a free-standing ZrO2 slab (parent phase: monoclinic P21/c, orientation: (001), cation layers: 6) (2×1 cell, bare, doped with 2 In for Zr and 1 O vacancy per 54 Å² cell, dopants in the middle layers) was studied in one-shot HSE06 on r²SCAN+rVV10 orbitals and geometries (remark: not checked against measurements; the doped film is only metastable), where its solution energy (taking up bixbyite In2O3 and giving off monoclinic ZrO2) equals 0.949 eV per In. Within r²SCAN+rVV10, a free-standing SnO2(110) thin film (rutile, P42/mnm, 6 cation layers) (2×1 cell, bare, doped with 2 In for Sn and 1 O vacancy per 43 Å² cell, dopants in the middle layers) (remark: not checked against measurements) is found to have a solution energy (taking up bixbyite In2O3 and giving off rutile SnO2) of 1.217 eV per In and a magnitude of the change on doping in the vacuum-level step of 0.01 eV.